Calculated properties

At the transition-state theory on RPBE with r2SCAN+rVV10's prefactor level, a zinc adatom on gold (100) (remark: the same calculation in r2SCAN+rVV10 missed its lab check on barriers; the prefactor is assumed, and may be tenfold off) shows a rate per path of exchange with a surface atom (25 °C) of 5.4e+10 s⁻¹ and a rate per path of exchange with a surface atom (100 °C) of 1.4e+11 s⁻¹. At the r2SCAN on HSE06 geometries level, Al on Y's site next to interstitial H in cubic Y2O3 in Ia-3 (charge +2, spin 1/2, on the Y site with 6 O at a mean 2.28 Å, about C1 symmetry, nucleus: O with 1 Al at 1.82 Å and 3 Y at 2.37 to 2.60 Å, 2.83 Å from the atom with the most spin) shows a quadrupole coupling eQVzz/h of ¹⁷O of -2.32 MHz and a net spin on the atom (in its Voronoi cell) of 0.068 electrons. At the TASK level, near-interface W_Ga in an a-Al2O3/a-InGaZnO4 stack (z = 0.6 Å into a-InGaZnO4 (z = 0 at interface 2), bonding neighbors: 5 O) (remark: one site in one model; one charge is only metastable; the glass itself may hold the carrier; not converged with the cell's size; an unsure charge correction) shows a transition level above valence band of amorphous InGaZnO4 (+2/0) of 2.69 eV. According to binary-encounter-Bethe (BEB) theory on G0W0 levels//ωB97X-D3(BJ), gaseous GaCl (name: gallium monochloride) (remark: not checked against measurements) has a total electron-impact ionization cross section at 10 eV of 0.0196 Å², a total electron-impact ionization cross section at 12 eV of 0.470 Å², a total electron-impact ionization cross section at 15 eV of 1.65 Å², a total electron-impact ionization cross section at 20 eV of 3.41 Å², a total electron-impact ionization cross section at 30 eV of 5.40 Å² and a total electron-impact ionization cross section at 50 eV of 6.79 Å². At the ωB97X-D3(BJ) level, the transition state of the gas-phase protolysis MoCl3F + HF → MoCl2F2 + HCl (triplet path) shows a Mo-Cl distance (breaking bond) of 2.44 Å, a Mo-Cl Mayer bond order (breaking bond) of 0.73, a H-F distance (breaking bond) of 1.01 Å, a H-F Mayer bond order (breaking bond) of 0.71, a Mo-F distance (forming bond) of 2.16 Å and a Mo-F Mayer bond order (forming bond) of 0.35. According to rev-vdW-DF2//r2SCAN+rVV10, the reaction O-SiMe2(OMe)* + O3 → O-SiMe(OMe)(OOOMe)* (oxidant's insertion; following O-H* + SiMe2(OMe)2 → O-SiMe2(OMe)* + MeOH; the grafted Si is bonded to one O of the surface) on α-cristobalite SiO2(101) with 4.9 single Si-OH groups per nm² (periodic surface cell, 1.63 nm²) (remark: not checked against measurements) has an adsorption energy before reaction (negative if bound) of -0.27 eV and a reaction energy (from the separated reactants to the product) of -2.73 eV. At the r2SCAN+rVV10 on rescaled rev-vdW-DF2 geometries level, substitutional Cu at the Ni site 4.3 Å below the Al-terminated NiAl(100) surface (remark: the same calculation in rev-vdW-DF2 missed its lab check on pure metals; the clean slab may be magnetic) shows a substitution energy (Cu taken from solid Cu, Ni returned to ferromagnetic solid Ni) of 0.87 eV. According to B3LYP-D4/C-PCM, the second intermediate in the aqueous cleavage of the Ge-Ge bond of GeH2-Ge on an edge of a ten-atom cage cut from germanium and capped with H, as on a (100) face (a cluster model of germanium) by water (3 further explicit waters, in pure water, direct path with no adduct; at this point: with the bond broken and a new group on the center) has a Ge-Ge distance (bond to the leaving group) of 4.215 Å, a Ge-O distance (new bond) of 1.908 Å and an angle between the new bond and the bond to the leaving group of 46 degrees. At the DD-PBE0 on HSE06 geometries level, the complex formed by Ca substituting for Ga and In substituting for Ga in gallium mononitride (charge 0, spin 1/2, about C1 symmetry, nucleus: Ga with 4 N at 1.93 to 1.96 Å, 1.96 Å from the atom with the most spin) shows a quadrupole coupling eQVzz/h of ⁶⁹Ga of 20.7 MHz and a net spin on the atom (in its Voronoi cell) of -0.007 electrons. According to HSE06, cesium ad-atom on a free-standing single sheet of hexagonal BN (remark: lacks dispersion, which matters here; such sites, shapes and spins missed their lab check) has a distance from the Cs atom to its nearest neighbour, N (charge 0) of 4.85 Å and a Bader charge of the Cs atom (charge 0) of 0.09 e. According to r2SCAN ΔSCF on r2SCAN+rVV10 geometries, a surface Zn atom (bonded to 4 O; 1.2 Å below the adsorbate-free surface's top heavy atom; one of 2 alike) beside the adsorbed product of the step O-H* + O-InMe2* → (O)2InMe* + CH4 (earlier: InMe3 binds at O-H and loses Me as CH4) on hydroxylated (0001) slab of wurtzite ZnO (bridging OH: 5.6 nm⁻²) (surface coverage 0.92 nm⁻²) (remark: its lab check passed, but had no case like this; the slab has an unscreened polarization field; the product may have lower forms) has a final-state (screening) part of the Zn 2p3/2 shift (relative to the substrate's own line) of 0.13 eV. According to ωB97M-V/SMD//B3LYP-D4, the first-formed intermediate en route to Si-N bond rupture when H3PO4 attacks SiF3-NHSiH3 (a cluster representing silicon nitride) in water (3 further explicit waters, etchant at 1 mol/L, associative path; at this point: adduct) has a Si-O Wiberg bond order (new bond) of 0.45. According to r2SCAN, an O atom (bonded to 1 In and 3 Zn at 1.95 to 2.05 Å) in amorphous ternary oxide containing indium and zinc in a mole ratio of 1 to 5 (defect-free, melt-quenched sample 6) (remark: such values missed their lab check; a learned potential made the glass) has a quadrupole coupling C_Q of ¹⁷O of -3.51 MHz and a field-gradient asymmetry η of 0.50. At the PBEsol ΔSCF on r2SCAN geometries level, In on Zn's site next to interstitial H in zinc-blende ZnSe in F-43m (charge 0, atom: Se with 3 Zn at 2.46 Å and 1 In at 2.84 Å, 2.8 Å from the defect) (remark: such values missed their lab check, which had only other elements) shows a core-level Se 3d binding-energy shift (relative to the perfect crystal) of -0.07 eV. According to HSE06 on r2SCAN geometries, a Ga atom (bonded to 5 O at 1.84 to 2.07 Å) in amorphous ternary oxide containing gallium and zinc in a mole ratio of 2 to 1 (defect-free, melt-quenched sample 8) (remark: such values missed their lab check; a learned potential made the glass) has a quadrupole coupling C_Q of ⁷¹Ga of -8.3 MHz. At the PBEsol ΔSCF on r2SCAN+rVV10 geometries level, a surface O atom (bonded to 3 Cu, and to Si of the adsorbate; 0.3 Å above the adsorbate-free surface's top heavy atom) beside reacted Si2Cl6 (split into Cl4Si2 (on Cu and O) and 2 × Cl (on Cu)) on clean Cu2O(111) surface (surface coverage 0.81 nm⁻²) (remark: its lab check passed, but had no case like this; another termination may be more stable; the surface is metastable, as it has a lower form; other products may be lower; less sure, as electrons probably drifted into a level that the hole pulls down) shows a core-level O 1s binding energy (from the vacuum level of the adsorbate-free surface, calibrated to one measured line) of 536.33 eV and a core-level O 1s binding-energy shift (relative to the substrate's own line) of 0.32 eV.